DFT results

## a-HfO$_{2}$ slab with 6.7 surface OH per nm², reaction MoOCl4 → MoOCl3* + Cl*, lateral cell area 1.19 nm², under 10 Pa of gas
transition-state theory on optB88-vdW//r²SCAN+rVV10 results
remark: r2SCAN+rVV10 missed its lab check on sticking probabilities; a lower path may exist; a proton moves first, over the path's highest saddle; includes a rearrangement of the surface; one patch of a glass that a learned potential made; other bonds change too
log10 of the net rate per site in s⁻¹ at 150 °C, ignoring competing reactions: 3.0
log10 of the net rate per site in s⁻¹ at 250 °C, ignoring competing reactions: 2.5
log10 of the net rate per site in s⁻¹ at 350 °C, ignoring competing reactions: 2.1
log10 of the net rate per site in s⁻¹ at 450 °C, ignoring competing reactions: 1.3

## clean TiN(100), reaction Ru(EtCp)2 → C14H17Ru* + H* (by C-H scission, on the surface's metal atoms; Ru(EtCp)2 = bis(ethylcyclopentadienyl)ruthenium) at a full inhibitor layer of octylphosphonic acid (bound by OctPO3H2 → PC8H18O3* + ½ H2; 5.0 per nm²), less one molecule per cell,, 1.78 nm² periodic slab model
rev-vdW-DF2//r²SCAN+rVV10 results
remark: not checked against measurements; a lower path may exist; from a constrained structure, not a true saddle; its electronic state is in doubt
activation barrier relative to the adsorbed state: 3.76 eV

## NH$_{2}$/NH-terminated amorphous Si$_{3}$N$_{4}$ (4.3 NH$_{2}$/nm², 4.3 NH/nm²), MoO2Cl2 adsorbed on a full inhibitor layer of octylphosphonic acid (bound by OctPO3H2 + NH2* → PC8H18O3* + NH3; 4.3 per nm²), less one molecule per cell,, 1.16 nm² periodic slab model
ωB97M-V//r²SCAN+rVV10 results
remark: not checked against measurements; one patch of a glass that a learned potential made; the reference layer relaxed to a lower form; the slab has a lower form
adsorption energy for molecular (undissociated) adsorption, negative if favourable: -0.59 eV

## Si(100) (2×1) reconstructed surface with every dimer atom capped by one Cl, reaction Cl* + Si3H8 → H* + SiH(SiH3)2Cl, lateral cell area 1.18 nm², under 10 Pa of gas
transition-state theory on ωB97M-V//r²SCAN+rVV10 results
remark: r2SCAN+rVV10 missed its lab check on sticking probabilities; with estimated vibrations
log10 of the net rate per site in s⁻¹ at 150 °C, ignoring competing reactions: -17.4
log10 of the net rate per site in s⁻¹ at 250 °C, ignoring competing reactions: -14.2
log10 of the net rate per site in s⁻¹ at 350 °C, ignoring competing reactions: -12.0
log10 of the net rate per site in s⁻¹ at 450 °C, ignoring competing reactions: -10.4

## bare Ru(0001), reaction HfCp(NMe2)3 → C11H22HfN3* + H* (by C-H scission; HfCp(NMe2)3 = (cyclopentadienyl)tris(dimethylamido)hafnium) at a full inhibitor layer of 1-octanethiol (bound by OctSH → C8H17S* + ½ H2; 5.7 per nm²), less one molecule per cell,, 1.57 nm² cell, gas at 10 Pa
transition-state theory on r²SCAN+rVV10 results
remark: not checked against measurements; from a constrained structure, not a true saddle; the final products' energy is unknown; the inhibitors move aside, over an unknown barrier; the reference layer relaxed to a lower form; with estimated vibrations
log10 of the net rate per site in s⁻¹ at 150 °C, ignoring competing reactions: -41.8
log10 of the net rate per site in s⁻¹ at 250 °C, ignoring competing reactions: -35.1
log10 of the net rate per site in s⁻¹ at 350 °C, ignoring competing reactions: -30.6

## hexagonal La$_{2}$O$_{3}$(0001) surface with a hydroxyl density of 10.0 OH/nm², reaction Ru(tmm)(CO)3 → Ru(tmm)(CO)2* + CO (Ru(tmm)(CO)3 = tricarbonyl(trimethylenemethane)ruthenium) at a full inhibitor layer of aniline (bound by aniline + OH* → C6H6N* + H2O; 3.3 per nm²), 1.20 nm² periodic slab model
optB88-vdW//r²SCAN+rVV10 results
remark: not checked against measurements; from a constrained structure, not a true saddle; the slab has a lower form; the surface has many forms, and lower ones may exist
E$_{TS}$ − E(separated reactants): 2.85 eV
activation barrier relative to the adsorbed state: 3.77 eV
change in transition-state energy on inhibition, inhibited minus uninhibited, most favourable site on each surface: 2.19 eV

## clean Cu(111), reaction [C2H3O2]* + Ru(chd)(CO)3 → [C2H3O2]Ru(chd)(CO)2* + CO (Ru(chd)(CO)3 = tricarbonyl(1,3-cyclohexadiene)ruthenium) at a full inhibitor layer of acetic acid (bound by AcOH → C2H3O2* + ½ H2; 6.7 per nm²), 1.48 nm² periodic slab model
r²SCAN+rVV10 results
remark: an unconfirmed saddle
partial charge of the reacting O atom at the transition state from Bader analysis: -1.25 e
partial charge of the reacting Ru atom at the transition state from Bader analysis: 0.83 e
partial charge of the reacting C atom at the transition state from Bader analysis: 1.15 e

## a-SiO$_{2}$ slab with 4.1 surface OH per nm², reaction O-H* + Ru(tmm)(CO)3 → O-Ru(CO)3(tmm·H)* (Ru(tmm)(CO)3 = tricarbonyl(trimethylenemethane)ruthenium) at a full inhibitor layer of octylphosphonic acid (bound by OctPO3H2 + OH* → PC8H18O3* + H2O; 4.1 per nm²), less one molecule per cell,, lateral cell area 1.45 nm², under 10 Pa of gas
transition-state theory on ωB97M-V//r²SCAN+rVV10 results
remark: not checked against measurements; an unconfirmed saddle; one patch of a glass that a learned potential made; the reference layer relaxed to a lower form; the slab has a lower form; with estimated vibrations
common logarithm of the forward reaction rate coefficient (per second, from the adsorbed state) at 250 °C: -6.5

## bare cubic-phase TaN(100) with a distortion, reaction Si(nPr)(OMe)3 → C6H15O3Si* + H* (by C-H scission, with the H going to the surface's N; Si(nPr)(OMe)3 = trimethoxy(propyl)silane), lateral cell area 1.54 nm², under 10 Pa of gas
transition-state theory on rev-vdW-DF2//r²SCAN+rVV10 results
remark: this method missed its lab check on sticking probabilities; a structure isn't fully relaxed; its electronic state is in doubt; the ideal slab's distortion is peculiar to this cell; with estimated vibrations
common logarithm of the forward reaction rate coefficient (per second, from the adsorbed state) at 250 °C: -2.7

## amorphous Al2O3 with 7.2 OH per nm², reaction O-[C5H10F3Si]* + MoO2Cl2 → O-MoOCl2(O[C5H10F3Si])* at a full inhibitor layer of (dimethylamino)dimethyl(3,3,3-trifluoropropyl)silane (bound by SiMe2(C2H4CF3)(NMe2) + H* → SiC5H10F3* + C2H7N; 1.8 per nm²), 1.11 nm² cell, gas at 10 Pa
transition-state theory on HSE06-D3(BJ)//r²SCAN+rVV10 results
remark: not checked against measurements; one patch of a glass that a learned potential made; the slab has a lower form; with estimated vibrations
common logarithm of the forward reaction rate coefficient (per second, from the adsorbed state) at 400 °C: 2.0

## (2×1) oxygen-covered W(110) surface (½ ML in threefold sites), HfCl4 adsorbed on a full inhibitor layer of (dimethylamino)trimethylsilane (bound by SiMe3(NMe2) → SiC3H9* + C2H6N*; 1.2 per nm²), 1.70 nm² periodic slab model
rev-vdW-DF2//r²SCAN+rVV10 results
remark: not checked against measurements
adsorption energy for molecular (undissociated) adsorption, negative if favourable: -1.40 eV

## amorphous MoO$_{3}$, OH coverage 4.1 nm⁻² (native MoOx model), (2,4-dimethylpentadienyl)(ethylcyclopentadienyl)ruthenium adsorbed, 1.46 nm² periodic slab model
rev-vdW-DF2//r²SCAN+rVV10 results
remark: not checked against measurements; an electron probably moves on adsorption; its electronic state is in doubt; one patch of a glass that a learned potential made; the adsorbed molecule is an ion
adsorption energy for molecular (undissociated) adsorption, negative if favourable: -1.33 eV

## clean Mo(110), reaction Si(NCO)4 → Si(NCO)3* + NCO* at a full inhibitor layer of aniline (bound by aniline → C6H6N* + ½ H2; 2.6 per nm²), 1.54 nm² periodic slab model
r²SCAN+rVV10 results
remark: an unconfirmed saddle
interatomic distance between the reacting silicon and nitrogen atoms at the transition state: 2.32 Å
interatomic distance between the reacting nitrogen and molybdenum atoms at the transition state: 2.14 Å